formula, symmetry, method, result
monoclinic AgKScTe₃, P2₁/m, r2SCAN+rVV10, formation energy -1.0 eV per atom
tetragonal GeNbY, P4/nmm, r2SCAN meta-GGA, germanium 4p occupation number per atom 3.1; Ge 4p-band center vs. EF (occupied states) -2.54 eV
orthorhombic Ga₄RhSc, Cmcm, r2SCAN meta-GGA, mean net atomic charge of Sc from Bader analysis 1.55 e; mean net atomic charge of Rh from Bader analysis -1.22 e; mean net atomic charge of Ga from Bader analysis -0.08 e
hexagonal AlBTa₂, P6₃/mmc, r2SCAN meta-GGA, λ_dip (reflectance) 450 nm; reflectivity at the dip 39 %
monoclinic BaMg₃Zn₂, C2/m, r2SCAN meta-GGA, elastic tensor component C11 45.7 GPa; elastic tensor component C12 29.3 GPa; elastic tensor component C13 27.7 GPa; elastic tensor component C22 55.5 GPa; elastic tensor component C23 21.4 GPa; elastic tensor component C33 54.7 GPa
monoclinic Ca₂Cl₈MnSn, P2/m, r2SCAN+U+rVV10 shifted to the HSE06 gap, "E_onset (direct absorption, α = 1/μm) 4.41 eV; calculated E_onset − Eg 0.26 eV; E_onset (direct absorption, α = 10/μm) 4.58 eV; direct absorption coefficient at 589 nm 0.00 per μm; η_max of an ideal 0.5 μm thick solar cell (direct transitions only) 0.0 %"
trigonal Al₂AuCu₃Zr₂, P3m1, r2SCAN meta-GGA, mean Zr Bader volume 14.3 Å³; mean Cu Bader volume 17.6 Å³; mean Au Bader volume 26.3 Å³; mean Al Bader volume 10.6 Å³
tetragonal GeIn₇Sr₂, P4̄m2, r2SCAN meta-GGA, free-carrier plasma energy without interband screening 4.18 eV; lowest unscreened intraband plasma energy over electric-field directions 1.54 eV; first (lowest) plasmon energy 11.04 eV; −Re(ε)/Im(ε) at a wavelength of 633 nm 0.00; solar absorptivity of the opaque material 37 %; visible transmittance T_vis at a film thickness of 10 nm 17 %